{"formula": "Ca3Fe2Zr2SiO12", "sg": "I41/acd", "xc": "r2SCAN+U", "remark": "without LO-TO splitting", "highest phonon wavenumber at q = 0 (without LO–TO splitting) [1/cm]": 950}
{"formula": "SrLaSn6", "sg": "R-3m", "xc": "r2SCAN, from the Fermi surface", "mean intraband plasma frequency [eV]": 4.36}
{"formula": "Sr2Rh4PtB4", "sg": "Fmmm", "xc": "r2SCAN", "E_form [eV/atom]": -0.7}
{"formula": "Fe3Co7", "sg": "C2/m", "xc": "r2SCAN+rVV10, from the optical spectrum", "free-carrier plasma frequency ωp [eV]": 7.33}
{"formula": "Li8SiO6", "sg": "P63cm", "xc": "r2SCAN", "magnetic moment per atom [Bohr magnetons per atom]": 0.0}
{"formula": "Y4GeS3", "sg": "I4/mmm", "xc": "r2SCAN", "magnetic moment per atom [Bohr magnetons per atom]": 0.0}
{"formula": "Fe2Si3", "sg": "P-3m1", "xc": "r2SCAN", "magnetic moment per atom [Bohr magnetons per atom]": 0.0}
{"formula": "beta-Cu2V2O7", "sg": "C2/c", "measured": "density 3.86 g/cm³ (β (ziesite), measured specific gravity, synthetic)", "xc": "r2SCAN+U", "density ρ [g/cm³]": 3.85, "energy above the lowest-energy combination of other phases [meV/atom]": -6}
{"formula": "HoRuSi2", "sg": "P21/m", "xc": "r2SCAN", "mean atomic volume [Å^3/atom]": 17}
{"formula": "Y3CuO", "sg": "Cmcm", "xc": "r2SCAN", "mean interband contribution to Im ε between 800 and 2500 nm": 27.7, "average C_abs/V of a small sphere in water (λ = 700–1350 nm) [μm² per μm³]": 6.2, "average C_abs/V of a small sphere in water (λ = 400–700 nm) [μm² per μm³]": 28.6}
{"formula": "LiNiMnO4", "sg": "Imma", "xc": "r2SCAN", "maximum local magnetic moment [μ_B]": 2.49, "μ0M [T]": 0.18, "magnetic energy difference ΔE = E_other − EFM (lowest-energy other order) [meV per magnetic atom]": -6}
{"formula": "Co3Pd4", "sg": "R-3m", "xc": "PBEsol", "E_form [eV/atom]": 0.1}
{"formula": "Ta4W3Ru", "sg": "Pmmm", "xc": "the Boltzmann equation for a metal (r2SCAN, scaled by Ziman's formula, with PBEsol's spin-orbit correction)", "phonon-limited resistivity at 77 K from the Ziman formula (r2SCAN, including any spin-orbit correction) [μΩ cm]": 1.14}
{"formula": "InSb2Te (210)", "sg": "P4/mmm", "xc": "r2SCAN+rVV10", "surface energy per unit area [J/m²]": 0.5}
{"formula": "Sc5Si2Te2", "sg": "Cmcm", "xc": "r2SCAN", "maximum local magnetic moment [μ_B]": 0.34, "μ0M [T]": 0.00, "magnitude of the spin polarisation P at the Fermi energy [%]": 0.00, "magnetic energy difference ΔE = E_other − EFM (lowest-energy other order) [meV per magnetic atom]": -10}
{"formula": "HfSeS", "sg": "P3m1", "xc": "HSE06", "calculated Eg^dir [eV]": 2.46}
{"formula": "Al4SiC4 (011)", "sg": "Pnma", "xc": "r2SCAN", "surface energy per unit area [J/m²]": 1.9}
{"formula": "Rb2V3O8", "sg": "P4bm", "xc": "r2SCAN+U", "bulk modulus [GPa]": 42}
{"formula": "CuCd2GaTe4", "sg": "I-4", "case": "temperature: 300", "xc": "derived from AMSET without the carriers' screening of phonons (r2SCAN's bands fitted to HSE06's, with spin-orbit coupling), and from the phonons' Boltzmann equation (r2SCAN+rVV10)", "p-type zT_max at 300 K using the computed κ_lat": 0.064}
{"formula": "Zr3GaC4", "sg": "Pm-3m", "xc": "r2SCAN", "density ρ [g/cm³]": 6.40, "energy above the lowest-energy combination of other phases [meV/atom]": 456, "cohesive energy per atom [eV/atom]": 6.60, "total DOS at the Fermi energy [per eV per atom]": 0.32}
{"formula": "Sr6YRh(BO3)6", "sg": "R-3", "xc": "HSE06", "calculated Eg^dir [eV]": 4.51, "density ρ [g/cm³]": 4.50, "energy above the lowest-energy combination of other phases [meV/atom]": -10}
{"formula": "Cu3Se2", "sg": "P-421m", "xc": "r2SCAN", "remark": "the magnetic order is undecided", "maximum local magnetic moment [μ_B]": 0.12, "μ0M [T]": 0.07, "magnitude of the spin polarisation P at the Fermi energy [%]": 25, "magnetic energy difference ΔE = E_other − EFM (lowest-energy other order) [meV per magnetic atom]": 2}
{"formula": "La2PtO4", "sg": "Cmce", "case": "gap: HSE06, wavelength: 193, thickness: 500", "xc": "an independent-particle absorption spectrum (r2SCAN, shifted to HSE06's gap)", "calculated optical absorption edge minus bandgap [eV]": 0.70, "index of refraction at 193 nm": 2.79, "birefringence Δn at 193 nm": 0.197}
{"formula": "Sc4BiS2", "sg": "Cmcm", "xc": "r2SCAN", "magnetic moment per atom [Bohr magnetons per atom]": 0.0}
{"formula": "W3B2", "sg": "Cmmm", "case": "spin-orbit: if heavy", "xc": "the Boltzmann equation for a metal (on r2SCAN's electron-phonon coupling, with PBEsol's spin-orbit correction)", "phonon-limited electrical resistivity at 300 K (r2SCAN, including any spin-orbit correction) [μΩ cm]": 16.09, "minimum over directions of the phonon-limited resistivity ρ at 300 K (r2SCAN, with SOC correction if any) [μΩ cm]": 15.18, "resistivity along the most resistive direction divided by that along the least resistive (r²SCAN, any spin-orbit correction included)": 1.17, "r2SCAN electron mean free path at 300 K, including any spin-orbit correction [nm]": 5.6, "τ_Drude(300 K) [fs]": 7.03, "r2SCAN resistivity of a square wire of width 8 nm at 300 K, including any spin-orbit correction [μΩ cm]": 25.1}
{"formula": "Pd5Se8", "sg": "F-43m", "xc": "r2SCAN", "calculated E_gap [eV]": 0.0}
{"formula": "Li3Ca2SbO6", "sg": "Fddd", "xc": "r2SCAN", "modulus of elasticity in shear [GPa]": 40, "elastic modulus [GPa]": 103}
{"formula": "Be2SnGeSb4", "sg": "I-4", "xc": "r2SCANh", "calculated Eg^dir [eV]": 0.90, "density ρ [g/cm³]": 5.44, "energy above the lowest-energy combination of other phases [meV/atom]": 13}
{"formula": "Sr3MgIn", "sg": "Cmcm", "xc": "LDA", "magnetic moment per atom [Bohr magnetons per atom]": 0.0}
{"formula": "Hf4CoGa", "sg": "P4/nbm", "xc": "r2SCAN, from the optical spectrum", "free-carrier plasma frequency ωp [eV]": 3.23}
{"formula": "SnV4O12", "sg": "P-1", "xc": "r2SCAN", "static εr": 11}
{"formula": "Ti2AlSi3", "sg": "Amm2", "case": "wavelength: 300, thickness: 10", "xc": "PBEsol, for the best-conducting or the mean polarisation", "remark": "above a zero of ε1 at 0.86 eV that is too damped to count", "lowest plasmon excitation energy (polarization-averaged or polarized along the best-conducting direction) [eV]": 18.18}